Computed values

Compound  Space group  Case  Functional  Remark  Result
β-N4Si3  -  N_Si center, M_tot = 1 μ_B at q = -2, M_tot = 0 μ_B at q = -3  DD-r²SCAN  such values missed their lab check  E_rel (q = -2, from the q = -3 geometry) 2.17 eV; HR factor, q = -2, starting at the q = -3 geometry 38; effective phonon energy ħΩ in charge state -2, along the -2/-3 configuration coordinate 54 meV; E_rel (q = -3, from the q = -2 geometry) 1.78 eV; HR factor, q = -3, starting at the q = -2 geometry 25; effective phonon energy ħΩ in charge state -3, along the -2/-3 configuration coordinate 68 meV
alpha-Al2O3  R-3c  Br_O center, M_tot = 1 μ_B at q = 0, M_tot = 0 μ_B at q = -1  hybrid DFT (HSE06)  one charge is never the lowest (negative U); from an extrapolated curve; such values missed their lab check  E_rel (q = -1, from the q = 0 geometry) 1.59 eV; HR factor, q = -1, starting at the q = 0 geometry 23
monoclinic HfO2  P2_1/c  V_O-Nb_Hf, oxygen site having 4 hafnium neighbours, mean distance 2.20 Å, excess of spin-up over spin-down worth 1 μB at charge 0 and 2 μB at charge -1  hybrid DFT (HSE06)  such values missed their lab check  E_rel (q = 0, from the q = -1 geometry) 0.81 eV; HR factor, q = 0, starting at the q = -1 geometry 16; effective phonon energy ħΩ in charge state 0, along the 0/-1 configuration coordinate 43 meV; E_rel (q = -1, from the q = 0 geometry) 0.78 eV; HR factor, q = -1, starting at the q = 0 geometry 15; effective phonon energy ħΩ in charge state -1, along the 0/-1 configuration coordinate 42 meV
C  Fd-3m  F_C center, M_tot = 2 μ_B at q = -1, M_tot = 1 μ_B at q = -2  hybrid DFT (HSE06)  such values missed their lab check  E_rel (q = -1, from the q = -2 geometry) 0.11 eV; HR factor, q = -1, starting at the q = -2 geometry 1.9; effective phonon energy ħΩ in charge state -1, along the -1/-2 configuration coordinate 55 meV; E_rel (q = -2, from the q = -1 geometry) 0.12 eV; HR factor, q = -2, starting at the q = -1 geometry 2.0; effective phonon energy ħΩ in charge state -2, along the -1/-2 configuration coordinate 58 meV
beta-Ga2O3  C2/m  vacancy of Ga, on the Ga site with 4 O neighbours at a mean 1.84 Å, net spin 2 μB at charge -1 and 1 μB at charge -2, in a metastable form at charge -1  DD-r²SCAN  one charge is never the lowest (negative U); such values missed their lab check  E_rel (q = -1, from the q = -2 geometry) 1.35 eV; HR factor, q = -1, starting at the q = -2 geometry 33; effective phonon energy ħΩ in charge state -1, along the -1/-2 configuration coordinate 36 meV; E_rel (q = -2, from the q = -1 geometry) 1.47 eV; HR factor, q = -2, starting at the q = -1 geometry 33; effective phonon energy ħΩ in charge state -2, along the -1/-2 configuration coordinate 41 meV
monoclinic O2Zr  P2_1/c  V_O center, oxygen site having 3 zirconium neighbours, mean distance 2.09 Å, excess of spin-up over spin-down worth 0 μB at charge +2 and 1 μB at charge +1  DFT (r2SCAN)  such values missed their lab check  E_rel (q = +2, from the q = +1 geometry) 1.07 eV; HR factor, q = +2, starting at the q = +1 geometry 28; effective phonon energy ħΩ in charge state +2, along the +2/+1 configuration coordinate 32 meV; E_rel (q = +1, from the q = +2 geometry) 1.02 eV; HR factor, q = +1, starting at the q = +2 geometry 26; effective phonon energy ħΩ in charge state +1, along the +2/+1 configuration coordinate 32 meV
HfO4Zr  Pc  Ga_Hf center, M_tot = 1 μ_B at q = -2, M_tot = 0 μ_B at q = -3  DFT (r2SCAN)  one charge is never the lowest (negative U); the same atoms are lower as another defect; such values missed their lab check  E_rel (q = -2, from the q = -3 geometry) 1.53 eV; HR factor, q = -2, starting at the q = -3 geometry 62; effective phonon energy ħΩ in charge state -2, along the -2/-3 configuration coordinate 21 meV; effective phonon energy ħΩ in charge state -3, along the -2/-3 configuration coordinate 19 meV
c-Si  -  Cl_i-Sb_Si, M_tot = 0 μ_B at q = +2, M_tot = 1 μ_B at q = +1  hybrid DFT (HSE06)  one charge is never the lowest (negative U); the pair isn't bound at some charges; from an extrapolated curve; such values missed their lab check  E_rel (q = +1, from the q = +2 geometry) 0.14 eV; HR factor, q = +1, starting at the q = +2 geometry 8.5
zinc-blende GeSi  -  H_i-Sb_Si, ordered alloy, total magnetic moment 0 μB for q = +2 and 1 μB for q = +1, metastable configuration for q = +1  hybrid DFT (HSE06)  one charge is never the lowest (negative U); the pair isn't bound at some charges; such values missed their lab check  E_rel (q = +2, from the q = +1 geometry) 0.07 eV; HR factor, q = +2, starting at the q = +1 geometry 3.5; effective phonon energy ħΩ in charge state +2, along the +2/+1 configuration coordinate 20 meV; E_rel (q = +1, from the q = +2 geometry) 0.07 eV; HR factor, q = +1, starting at the q = +2 geometry 3.4; effective phonon energy ħΩ in charge state +1, along the +2/+1 configuration coordinate 21 meV
wurtzite GaN  P63mc  Tc on Ga's site, net spin 1 μB at charge +1 and 0 μB at charge 0  hybrid DFT (HSE06)  such values missed their lab check  E_rel (q = +1, from the q = 0 geometry) 0.50 eV; HR factor, q = +1, starting at the q = 0 geometry 8.2; effective phonon energy ħΩ in charge state +1, along the +1/0 configuration coordinate 54 meV; E_rel (q = 0, from the q = +1 geometry) 0.49 eV; HR factor, q = 0, starting at the q = +1 geometry 8.2; effective phonon energy ħΩ in charge state 0, along the +1/0 configuration coordinate 52 meV
GaInO4Zn  P2/m  Cr_Ga center, ordered cation arrangement, net magnetization 1 μB (q = +2), 2 μB (q = +1)  hybrid DFT (HSE06)  such values missed their lab check  E_rel (q = +2, from the q = +1 geometry) 1.01 eV; HR factor, q = +2, starting at the q = +1 geometry 25; effective phonon energy ħΩ in charge state +2, along the +2/+1 configuration coordinate 36 meV; E_rel (q = +1, from the q = +2 geometry) 1.09 eV; HR factor, q = +1, starting at the q = +2 geometry 28; effective phonon energy ħΩ in charge state +1, along the +2/+1 configuration coordinate 35 meV
zinc-blende InP  -  V_In center, total magnetic moment 1 μB for q = 0 and 2 μB for q = -1, metastable configuration at q = 0  DFT (r2SCAN)  the same atoms are lower as another defect; may be a broken-symmetry spin state; the spin is unsure; from an extrapolated curve; such values missed their lab check  E_rel (q = 0, from the q = -1 geometry) 0.12 eV; HR factor, q = 0, starting at the q = -1 geometry 11
GeSi3  P-4m2  Ca_Si center, chemically ordered alloy, 2g lattice site, coordination shell of 2 Si and 2 Ge with mean radius 2.38 Å  DD-RSH-CAM  may be too deep; unreliable, as a larger cell changes the relaxation energy greatly; this method missed its lab check on levels  reorganisation energy λ for electron capture by a centre of charge 0 0.11 eV; mean energy of the phonons coupled to electron capture by a center of charge 0 27 meV
4H-CSi  -  Ta_Si center, Si(k) site, total magnetization 1 μ_B (q = 0) and 2 μ_B (q = -1)  DFT (r2SCAN)  one charge would lose its carrier to a band; such values missed their lab check  E_rel (q = 0, from the q = -1 geometry) 0.33 eV; HR factor, q = 0, starting at the q = -1 geometry 11; effective phonon energy ħΩ in charge state 0, along the 0/-1 configuration coordinate 23 meV; E_rel (q = -1, from the q = 0 geometry) 0.25 eV; HR factor, q = -1, starting at the q = 0 geometry 8.6; effective phonon energy ħΩ in charge state -1, along the 0/-1 configuration coordinate 21 meV
diamond-cubic Ge  -  vanadium interstitial, M_tot = 3 μ_B at q = +2, M_tot = 4 μ_B at q = +1  HISS  such values missed their lab check  E_rel (q = +2, from the q = +1 geometry) 0.02 eV; HR factor, q = +2, starting at the q = +1 geometry 1.2; effective phonon energy ħΩ in charge state +2, along the +2/+1 configuration coordinate 17 meV; E_rel (q = +1, from the q = +2 geometry) 0.02 eV; HR factor, q = +1, starting at the q = +2 geometry 1.2; effective phonon energy ħΩ in charge state +1, along the +2/+1 configuration coordinate 17 meV
quartz (O2Si)  P3_221  C_i center, M_tot = 0 μ_B at q = +2, M_tot = 1 μ_B at q = +1  DD-r²SCAN  the same atoms are lower as another defect; one charge is never the lowest (negative U); such values missed their lab check  E_rel (q = +2, from the q = +1 geometry) 4.57 eV; E_rel (q = +1, from the q = +2 geometry) 2.44 eV
AlAs4In3  P-43m  Ru_i center, atomically ordered alloy  hybrid DFT (HSE06)  a lower state may be missing; unreliable, as a larger cell changes the relaxation energy greatly; this method missed its lab check on levels  reorganisation energy λ for hole capture by a centre of charge 0 0.17 eV; mean phonon energy of the q → q + 1 hole-capture transition with q = 0 23 meV
wurtzite AlN  P63mc  vacancy of Al, net spin 2 μB at charge -1 and 1 μB at charge -2  HISS  such values missed their lab check  E_rel (q = -1, from the q = -2 geometry) 0.87 eV; HR factor, q = -1, starting at the q = -2 geometry 13; effective phonon energy ħΩ in charge state -1, along the -1/-2 configuration coordinate 60 meV; E_rel (q = -2, from the q = -1 geometry) 0.90 eV; HR factor, q = -2, starting at the q = -1 geometry 13; effective phonon energy ħΩ in charge state -2, along the -1/-2 configuration coordinate 63 meV